Calculated properties

| Compound | Space group | Functional | Remark | Result |
|---|---|---|---|---|
| Zr3NiCu2Al3 | P31m | HSE | - | density of states within about 0.4 eV of the Fermi level 0.382 states/eV per atom |
| In2Ca2Sr2N | I41/amd | vdW-DF2 | doubtful: it includes the strain energy of another functional's geometry | energy of formation -0.63 eV per atom |